Calculated properties

Calculations on ZrTaSb (space group I4/mmm) with r2SCAN meta-GGA yield a wavelength of the reflectance dip of 720 nm and a reflectivity at the dip of 51 %.